Formula	System	Functional	Remark	Si 2p3/2 CLS w.r.t. Si coordinated to 2 N and 2 C in the free Me2Si(NMe2)2 molecule [eV]	Initial-state part of the Si 2p3/2 shift (relative to Si bonded to 2 N and 2 C in gaseous SiMe2(NMe2)2) [eV]	Final-state (screening) part of the Si 2p3/2 shift (relative to Si bonded to 2 N and 2 C in gaseous SiMe2(NMe2)2) [eV]
α-cristobalite SiO2(101) with 4.9 single silanols per nm²	Si atom (in C3H9NSi; bonded to N and C, and to O of the surface) of the adsorbed product of the step O-SiMe2(NMe2)* + H → O-SiMe(NMe2)* + CH4 (earlier: SiMe2(NMe2)2 binds at O-H and loses NMe2 as HNMe2), coverage 0.61 per nm²	r2SCAN ΔSCF on r2SCAN+rVV10 geometries	not checked against measurements; the product may have lower forms	1.07	1.72	-0.65